Simulation summary

crystal & case & method & remark & result \\
\hline
InGaZnO4 (amorphous) & reaction Ga-O + H2 → Ga-H + H-O of one molecule with one Ga-O bond, at one 1.84 Å bond picked for a low product, with the attacked Ga bonded to 4 O, and the leaving O to 2 Ga and 1 Zn at angles of 89° and 96° to the bond, at the transition state & r²SCAN+rVV10 & a learned potential made the glass; reducing the cations instead may be far more favourable; leaves out any barrier to the bond's final parting & net Bader charge of the gallium atom under attack 1.86 e; atoms-in-molecules (AIM) net charge of the leaving oxygen -1.23 e; Bader charge of the molecule's attacking hydrogen -0.34 e; partial charge (Bader) on the transferred H 0.38 e \\
Ga2O3 (amorphous) & reaction Ga-O + H2O → Ga-OH + H-O of one molecule with one Ga-O bond, product state at one 1.89 Å bond chosen for a low-energy transition state, attacked Ga bonded to 5 O, leaving O bonded to 3 Ga at 103° and 118° to that bond & r²SCAN+rVV10 & a learned potential made the glass; other bonds change too & net Bader charge of the gallium atom under attack 1.96 e; atoms-in-molecules (AIM) net charge of the leaving oxygen -1.29 e; Bader charge of the oxygen from the molecule -1.31 e; partial charge (Bader) on the transferred H 0.66 e \\